Computed values

K2LiYH6 (Fm-3m) by HSE06 -> calculated band-gap energy 3.54 eV
Os2Ga5Si (Fmmm), (001) surface by r2SCAN -> surface energy σ 0.68 J m⁻²
Mg7Cd5O12 (P-3m1), gap: HSE06, wavelength: 589, thickness: 500 by r2SCAN with independent particles and HSE06's gap -> spread of the absorption onset energy E_onset between polarisations 0.47 eV, linear absorption coefficient at a wavelength of 589 nm 0.58 per μm, maximum theoretical power conversion efficiency (PCE) of a solar absorber layer 500 nm thick 10.7 %, high-frequency dielectric constant ε_∞ in the independent-particle approximation 3.95
Ca2SnTe3 (I4/mmm), element: Ca by r2SCAN, with a core hole -> average Ca 2p3/2 core-electron binding energy (CEBE) in the core-hole approach 346.46 eV, largest Ca 2p3/2 core-level shift between any two sites 0.00 eV
Ag2MgSnS4 (I-4) by r2SCAN+rVV10 -> net magnetization 0.00 Bohr magnetons per atom
Ti4CuAu3 (P4mm) by PBEsol -> enthalpy of formation -0.39 eV per atom
pyrite-type ZnO2 by PBEsol -> shear modulus μ 68 GPa, E 179 GPa
hexagonal Fe3Ni9Zn2P7 (No. 174) by r2SCAN -> incompressibility 146 GPa
cubic Er2OsPd (No. 225) by r2SCAN -> shear modulus μ 51 GPa, E 135 GPa
cubic ScZrFe4 (No. 216), (311) face by r2SCAN -> surface energy σ 2.26 J m⁻²
monoclinic Nd2AlN3 (No. 15), (023) face by r2SCAN -> surface energy σ 1.39 J m⁻²
Cs3C14 (C2/m), (001) surface, another cut by r2SCAN+rVV10 -> surface energy σ 0.55 J m⁻²